- Σ13(510) Mo grain boundary with S at interstitial site 1: r²SCAN energy of segregation per defect -3.07 eV, GB energy 0.0100 J m-2, excess volume Vex 0.561 angstrom, specific resistance γR 0.975 fΩ m²